## Al2O3 on As-terminated In0.5Ga0.5As(001), As atom (bonded to 1 As at 2.52 Å, 1 Ga at 2.53 Å and 1 In at 2.63 Å; 1.0 Å into the In0.5Ga0.5As from the interface) in a stack
HSE06 results
remark: one small model of the interface; the alloy is an ordered stand-in
arsenic partial atomic charge (IAO scheme, ground state): -0.14 e

## Al2O3 on GaAs(001) with Ga termination, As atom (bonded to 4 Ga at 2.46 to 2.54 Å; 1.7 Å into the GaAs from the interface) in a stack
HSE06 results
remark: one small model of the interface
arsenic partial atomic charge (IAO scheme, ground state): -0.10 e